Computed values

## PtLi7 (space group Fm-3m), +2% biaxial strain in the (001) plane
LDA results
remark: doubtful: the k-mesh, or the interpolation on it, may be too coarse
density of states within about 0.2 eV of the Fermi energy: 0.350 states/eV per atom

## Cs3RuO4 (space group I4/mmm, no. 139)
PBEsol results
density of states within about 0.2 eV of the Fermi energy: 0.649 states/eV per atom
near-EF spin polarization: 98.66 %
largest single-site spin moment (m_max): 0.585 μ_B

## YO2 (space group P42/mnm, no. 136)
TPSS results
density of states within about 0.2 eV of the Fermi energy: 1.785 states/eV per atom

## NbCo2Al3 (space group P4/mmm, no. 123)
SCAN results
density of states within about 0.2 eV of the Fermi energy: 0.505 states/eV per atom